{"formula": "Heusler MnCo2Ge", "xc": "r2SCAN", "calculated density [g/cm3]": 8.87, "energy relative to competing phases [meV per atom]": -44, "atomisation energy per atom [eV atom⁻¹]": 4.41, "Fermi-level density of states [per eV per atom]": 0.31}
{"formula": "Ru2K3Cl9", "sg": "R3, no. 146", "xc": "r2SCAN+U", "calculated density [g/cm3]": 2.99, "energy relative to competing phases [meV per atom]": 12}
{"formula": "lanthanum hexaboride (LaB6)", "sg": "Pm-3m, no. 221", "xc": "PBE", "calculated density [g/cm3]": 4.72, "energy relative to competing phases [meV per atom]": -157, "atomisation energy per atom [eV atom⁻¹]": 6.52, "Fermi-level density of states [per eV per atom]": 0.12, "experiment": "density = 4.73 g/cm³, cohesive energy = 6.249 eV per atom (atomisation enthalpy at 298 K, laser-induced fluorescence)"}
{"formula": "ScYH3", "sg": "Fd-3m, no. 227", "xc": "r2SCAN", "calculated density [g/cm3]": 3.68, "energy relative to competing phases [meV per atom]": 58, "atomisation energy per atom [eV atom⁻¹]": 3.68, "Fermi-level density of states [per eV per atom]": 0.39}
{"formula": "LaAu3", "sg": "Cmcm", "xc": "r2SCAN", "calculated density [g/cm3]": 13.54, "atomisation energy per atom [eV atom⁻¹]": 4.32, "Fermi-level density of states [per eV per atom]": 0.39}
{"formula": "HfLu2CaO4F4", "sg": "I-4, no. 82", "xc": "r2SCAN", "calculated density [g/cm3]": 7.85, "atomisation energy per atom [eV atom⁻¹]": 6.65}
{"formula": "sodium yttrium carbonate (NaY(CO3)2)", "sg": "P-42m, no. 111", "xc": "r2SCAN", "calculated density [g/cm3]": 2.36, "energy relative to competing phases [meV per atom]": 93, "atomisation energy per atom [eV atom⁻¹]": 5.93}
{"formula": "sulvanite NbCu3Te4", "sg": "P-43m, no. 215", "xc": "r2SCAN+rVV10", "calculated density [g/cm3]": 6.40, "energy relative to competing phases [meV per atom]": -77, "atomisation energy per atom [eV atom⁻¹]": 3.98}
{"formula": "Au2KCsCl6", "sg": "I-4m2, no. 119", "xc": "r2SCAN+rVV10", "calculated density [g/cm3]": 4.57, "energy relative to competing phases [meV per atom]": 20, "atomisation energy per atom [eV atom⁻¹]": 2.98}
{"formula": "chromium(III) oxide (Cr2O3)", "sg": "R-3, no. 148", "xc": "r2SCAN+U", "calculated density [g/cm3]": 5.01, "energy relative to competing phases [meV per atom]": 125, "experiment": "Cr2O3 (eskolaite, R-3c): density = 5.224 g/cm³ (X-ray density from cell volume, diffraction)"}
{"formula": "PbGeTe2", "sg": "Cm, no. 8", "xc": "r2SCAN+rVV10", "calculated density [g/cm3]": 7.25, "energy relative to competing phases [meV per atom]": 43, "atomisation energy per atom [eV atom⁻¹]": 3.28}
{"formula": "CsMnBr3", "sg": "Pm-3m", "xc": "r2SCAN+U+rVV10", "calculated density [g/cm3]": 4.57, "energy relative to competing phases [meV per atom]": 24, "experiment": "CsMnBr3 (CsNiCl3 type, P63/mmc): density = 4.34 g/cm³ (X-ray density)"}
{"formula": "MnSbO4", "sg": "Cmmm, no. 65", "xc": "r2SCAN+rVV10", "calculated density [g/cm3]": 5.95, "energy relative to competing phases [meV per atom]": -14, "atomisation energy per atom [eV atom⁻¹]": 4.79}
{"formula": "IrKRb2O6", "sg": "Fm-3m, no. 225", "xc": "r2SCAN", "calculated density [g/cm3]": 4.79, "atomisation energy per atom [eV atom⁻¹]": 3.76}
{"formula": "Fe2CaF6", "sg": "P-31m, no. 162", "xc": "r2SCAN", "calculated density [g/cm3]": 3.67, "energy relative to competing phases [meV per atom]": 48, "atomisation energy per atom [eV atom⁻¹]": 4.80}
{"formula": "chalcopyrite CdGeAs2", "sg": "I-42d", "xc": "r2SCAN+rVV10", "calculated density [g/cm3]": 5.58, "energy relative to competing phases [meV per atom]": -15, "atomisation energy per atom [eV atom⁻¹]": 3.01, "experiment": "density = 5.6 g/cm³ (chalcopyrite, 298 K, crystalline)"}
{"formula": "Cs2Se3", "sg": "Cmc21, no. 36", "xc": "r2SCAN+rVV10", "calculated density [g/cm3]": 4.51, "energy relative to competing phases [meV per atom]": -35, "atomisation energy per atom [eV atom⁻¹]": 2.95}
{"formula": "HfCa2Se4", "sg": "I-42d, no. 122", "xc": "r2SCAN", "calculated density [g/cm3]": 5.95, "energy relative to competing phases [meV per atom]": 211, "atomisation energy per atom [eV atom⁻¹]": 4.73}
{"formula": "TaMg3O3F5", "sg": "Pmm2, no. 25", "xc": "r2SCAN", "calculated density [g/cm3]": 4.91, "energy relative to competing phases [meV per atom]": 23, "atomisation energy per atom [eV atom⁻¹]": 5.72}
{"formula": "MnPtBe", "sg": "P63/mmc", "xc": "r2SCAN", "calculated density [g/cm3]": 11.29, "atomisation energy per atom [eV atom⁻¹]": 4.81, "Fermi-level density of states [per eV per atom]": 0.417}
{"formula": "As2Te12Cl4", "sg": "C2, no. 5", "xc": "r2SCAN+D4", "calculated density [g/cm3]": 4.85, "energy relative to competing phases [meV per atom]": 35}
{"formula": "PrSbTe", "sg": "I4/mmm, no. 139", "xc": "PBE", "calculated density [g/cm3]": 7.00, "energy relative to competing phases [meV per atom]": 17, "Fermi-level density of states [per eV per atom]": 0.23}
{"formula": "LaFeI5Br", "sg": "P1", "xc": "r2SCAN+U+rVV10", "calculated density [g/cm3]": 4.75, "energy relative to competing phases [meV per atom]": 115}
{"formula": "rubidium ferrite (RbFeO2)", "sg": "I-42d, no. 122", "xc": "r2SCAN", "calculated density [g/cm3]": 4.29, "energy relative to competing phases [meV per atom]": 5, "atomisation energy per atom [eV atom⁻¹]": 4.56}
{"formula": "PdNaI3", "sg": "P2/m, no. 10", "xc": "r2SCAN+rVV10", "calculated density [g/cm3]": 4.40, "atomisation energy per atom [eV atom⁻¹]": 2.63}
{"formula": "TiAuAl", "sg": "F-43m", "xc": "r2SCAN", "calculated density [g/cm3]": 8.08, "energy relative to competing phases [meV per atom]": 42, "atomisation energy per atom [eV atom⁻¹]": 4.41}
{"formula": "AuMgAs", "sg": "P63mc, no. 186", "xc": "r2SCAN", "calculated density [g/cm3]": 8.41, "energy relative to competing phases [meV per atom]": 103, "atomisation energy per atom [eV atom⁻¹]": 3.05, "Fermi-level density of states [per eV per atom]": 0.13}
{"formula": "AuScLu", "sg": "Pnma, no. 62", "xc": "r2SCAN", "calculated density [g/cm3]": 10.18, "energy relative to competing phases [meV per atom]": -17, "atomisation energy per atom [eV atom⁻¹]": 4.66, "Fermi-level density of states [per eV per atom]": 0.47}
{"formula": "ULiSbO6", "sg": "R3, no. 146", "xc": "r2SCAN", "calculated density [g/cm3]": 6.72, "energy relative to competing phases [meV per atom]": 45, "atomisation energy per atom [eV atom⁻¹]": 5.37}
{"formula": "potassium iodide (KI)", "sg": "Fm-3m, no. 225", "xc": "r2SCAN+rVV10", "calculated density [g/cm3]": 3.21, "energy relative to competing phases [meV per atom]": -292, "atomisation energy per atom [eV atom⁻¹]": 2.88, "experiment": "density = 3.128 g/cm³ (cubic, single crystal, 300 K), cohesive energy = 2.7 eV per atom"}
{"formula": "AgBr", "sg": "P63/mmc", "xc": "r2SCAN", "calculated density [g/cm3]": 5.41, "energy relative to competing phases [meV per atom]": 32, "atomisation energy per atom [eV atom⁻¹]": 2.52, "experiment": "AgBr (Fm-3m): cohesive energy = 2.55 eV per atom; AgBr (rock salt, Fm-3m): density = 6.476 g/cm³ (single crystal, 300 K, X-ray)"}
{"formula": "Re3Er2Si3", "sg": "I4/m, no. 87", "xc": "r2SCAN", "calculated density [g/cm3]": 12.40, "energy relative to competing phases [meV per atom]": 276, "Fermi-level density of states [per eV per atom]": 0.62}